{"formula": "monoclinic Ti3Nb2C4", "sg": "C2/m", "xc": "PET-OMat-S (machine-learned potential)", "lowest optical phonon at the zone centre (negative if imaginary) [cm⁻¹]": 167.0}
{"formula": "Sn4Zr4CN", "sg": "C2/m", "xc": "PET-OMat-S (machine-learned potential)", "lowest optical phonon at the zone centre (negative if imaginary) [cm⁻¹]": -92.86}
{"formula": "Ca3SnF2", "sg": "Cmcm", "xc": "SevenNet-l3i5 (machine-learned potential)", "lowest optical phonon at the zone centre (negative if imaginary) [cm⁻¹]": 51.75}
{"formula": "orthorhombic Zr3Bi2Sn", "sg": "Cmcm", "xc": "HSE06 hybrid DFT", "lowest optical phonon at the zone centre (negative if imaginary) [cm⁻¹]": 30.71}